Mo-Rh-Zn compound Mo₄Rh₅Zn [P4/mmm], (101) slab, 10.8 Å film by r²SCAN → N(E) within ~0.2 eV of EF 0.734 states/eV per atom
Co-Ni-Cu compound Co₇Ni₂Cu [P3m1] by MACE-MPA-0 (machine-learned potential) → bulk modulus B0 192 GPa
Y2Hf2Ir3 [R-3m], (10-11) surface, 11.7 Å film by r²SCAN → mean nearest-neighbour (NN) spacing 2.724 Å, z_max − z_min of the slab's atomic positions 10.40 Å, smallest interatomic separation 2.626 Å
Co-Ni-Cu compound Co₂NiCu [P3m1], (11-20) slab, 4.9 Å film by r²SCAN → E_vac − EF 4.45 eV
MgCu6Al [P-6m2], neutral Mg-on-Cu antisite (site 2 of 2), 24-atom cell by OFR2 → N(E) within ~0.4 eV of EF 0.307 states/eV per atom
iron aluminum germanide Fe₂AlGe [Pm-3m], arsenic incorporated on the germanium sublattice (AsGe) (site 1 of 2), 1 in 8 by r2SCAN+rVV10 → N(E) within ~0.4 eV of EF 0.789 states/eV per atom
tantalum molybdenum silicide Ta₃MoSi₂ [Fmm2], neutral tantalum vacancy (VTa) (next to 3 Mo, 4 Si and 8 Ta), 36-atom cell, from the pure elements by HSE (remark: doubtful: it includes the strain energy of another functional's geometry) → energy of formation 3.69 eV
yttrium copper selenide YCuSe₂ [P3m1], neutral hydrogen interstitial (Hᵢ), 36-atom cell by TASK → total spin moment per cell 1 μB, max. atomic spin moment ms 0.248 μB
WMo₃Se₆Te₂ [Pm], sulfur incorporated on the tellurium sublattice (STe) (next to 2 Mo and 1 W), 1 in 4 by PBEsol+DMFT → max. long-lived d moment (PM state) 0.045 μB, largest instantaneous d-electron local moment 1.762 μB
L12 Pt₃In, copper incorporated on the indium sublattice (CuIn), 1 in 8 by MACE-MPA-0 (machine-learned potential) → substitution energy E_sub 1.40 eV
scandium zirconium nitride ScZr₄N₄ [I4/m] by MS-B86bl → N(E) within ~0.4 eV of EF 0.356 states/eV per atom
titanium gallium fluoride TiGa₂F₈ [C2/m], (010) slab, 10.3 Å film by HISS+SOC (remark: doubtful: it includes the strain energy of another functional's geometry) → surface formation energy 0.35 J m⁻²
AuBiOS [Cmme], neutral antisite bismuth on the sulfur sublattice (BiS), 32-atom cell, from the pure elements by r²SCAN (remark: doubtful: the cell's symmetry or starting geometry may have kept it from a lower structure) → energy of formation 2.51 eV
PtPd2In [P4/mmm] by GGA-PBEsol → N(E) within ~0.4 eV of EF 0.775 states/eV per atom
Ta-W-Ru compound Ta₃WRu₂ [P4/mmm] by PET-MAD-S 1.6 (machine-learned potential) → Hill shear modulus 87.44 GPa, Young's modulus (Voigt–Reuss–Hill average) 227.8 GPa, elastic modulus C11 299.4 GPa, elastic modulus C12 156.1 GPa, elastic modulus C13 127.9 GPa, elastic modulus C33 309.2 GPa
BaLaAgS3 [P21/m], (010) surface, 6.4 Å film by vdW-DF2 → electron affinity χ 3.41 eV
W₂MoS₄Te₂ [Cm] by LDA → orientationally averaged effective hole mass (harmonic average) 0.908 m_e
Gd-Fe-Bi compound Gd₆FeBi₂ [P-62m], antimony incorporated on the bismuth sublattice (SbBi), 1 in 6 by GGA-PBEsol (remark: doubtful) → substitution energy E_sub -0.52 eV
Ag2Al [C2/c], (001) surface, 4.6 Å film by MGGAC → E_vac − EF 4.62 eV
BaMg6Ga4 [P-6m2] by r²SCAN → N(E) within ~0.4 eV of EF 0.298 states/eV per atom
Ir-Co-Zn compound Ir₂CoZn, (100) thin film, about 9 Å thick, with Mn for the outermost Co by PBEsol+DMFT → max. long-lived d moment (PM state) 3.681 μB, largest instantaneous d-electron local moment 3.803 μB
Ga₃PAsSb [P-4m2], tin incorporated on the arsenic sublattice (SnAs), 1 in 4 by SevenNet-0 (machine-learned potential) → substitution energy E_sub 1.02 eV
palladium zinc fluoride PdZnF₄ [I-4] by r²SCAN → computed max. energy gap near EF 1.857 eV, computed energy separation between the highest filled and lowest empty states 1.857 eV
ST12 Ge, gold substitutional (AuGe) (site 1 of 2), 1 in 48 by r2SCAN+SOC (remark: doubtful: it includes the strain energy of another functional's geometry) → substitution energy E_sub 1.19 eV